Simulation summary

* H interstitial close to the Ge(001)/Al₂O₃ interface, 0.9 Å into the amorphous Al2O3 from interface 1, the upper (001) face of Ge against Al2O3, bonded to 1 O at charge +1, bonded to 1 O at charge -1: HSE06 hybrid DFT (remark: one site in one model; one charge is only metastable; includes a wider rearrangement of the stack; the H stays a proton, with its electrons on the stack's own atoms; this method missed its lab check) ε(0/-1) − E_VBM, Ge -0.07 eV, (0/-1) charge transition level below the CBM of Ge 0.74 eV, Fermi level above the amorphous Al₂O₃ VBM at which charge states 0 and -1 have equal formation energy 2.21 eV, trap level (0/-1) below E_C of a-Al₂O₃ 3.23 eV
* the aqueous cleavage of the Si-Ge bond of SiH(OH)2-GeH3 (a cluster model of SiGe) by F⁻ with NH4⁺, 3 further explicit waters, etchant at 1 mol/L, its parts already together, associative path: r²SCAN-D4/SMD//B3LYP-D4 (remark: this method missed its lab check; ωB97M-V's barriers for Ge and SiGe are far above those from measured etch rates) ΔG‡ at 25 °C (maximum rise in G from the reactants or any prior minimum) 32.1 kJ mol⁻¹, per-bond log10 TST rate (rate in s⁻¹) for 1 M preassociated etchant at T = 25 °C 7.2
* Th diffusion along the coincidence interface of Ir(111) with N-terminated WC-type TaN(0001), matched at 16:13 surface cells, rotated by 13.9°, TaN strained by 2.7% and 2.7%: r2SCAN meta-GGA (remark: this method missed its lab check; an idealized interface) excess energy of Th on a substitutional site over the most favorable Th configuration there 0.54 eV, energy of the Th_Ir–v_Ir pair above the most favourable Th configuration there 0.00 eV, energy difference between the Th interstitial or interstitialcy and the most stable state of Th there 1.13 eV
* reaction Al(CH₃)₂Cl* → Al(CH₃)Cl* + CH₃* on Al/Sc-terminated Al₃Sc(111) precovered with 7.7 Br per nm², 1.16 nm² cell: rev-vdW-DF2 (remark: this method missed its lab check on clean surfaces' barriers; it binds differently on the clean surface) transition-state energy relative to that on the clean surface, both referenced to the gas phase 2.31 eV
* α-cristobalite SiO2(101) with 4.9 single silanols per nm², reaction In-O-H* + SiMe3(NMe2) → In-O-SiMe3* + HNMe2 (next cycle's ligand exchange; following O-H* + InMe3 → O-InMe2* + CH4 and then O-InMe2* + H2O → O-InMe(OH)* + CH4 and then O-InMe(OH)* + H2O → O-In(OH)2* + CH4; the grafted In is bonded to one O and one OH of the surface), 1.63 nm² cell: HSE06-D3(BJ)//r²SCAN+rVV10 (remark: the saddle covers only a later part of the step; the starting surface has a lower form) computed band gap E_g of the thin slab with surface states at the transition-state geometry 4.71 eV
* polar o-phase (Pca21) Hf₀.₅Zr₀.₅O₂ (111) layer between two grounded Pt (111) contacts, 10 cation planes thick, ordered alloy, fcc Pt strained to fit the film, abrupt single-domain model, polarization counted from cubic fluorite: r²SCAN+rVV10 (remark: not checked against measurements) mean out-of-plane polar shift between the cation and anion sublattices in the bulk 0.17 Å
* bare rutile SnO2(110), etch step CF4(g) → CF3 (on 1 O) + F (on 1 Sn) (CF4 breaking its C-F bond), 1.29 nm² cell: rev-vdW-DF2//r²SCAN+rVV10 (remark: not checked against measurements; sensitive to the slab's thickness) adsorption energy of the pre-reaction complex (negative if exothermic) -0.32 eV, reaction energy ΔE_r (product relative to isolated reactants) -1.70 eV
* amorphous Ga-Zn-O with Ga:Zn = 1:5, O atom (bonded to 1 Ga and 2 Zn; 3.00 Å from the defect) at interstitial H (charge -1; as H on metal; nearest metals Zn at 1.6 Å, Zn at 1.7 Å, Zn at 2.7 Å, Zn at 2.9 Å and Zn at 3.0 Å): LAK on r²SCAN geometries (remark: such values missed their lab check; a learned potential made the glass; usually not the lowest form at this charge; includes a lasting rearrangement of the glass) NQCC C_Q for ¹⁷O 5.22 MHz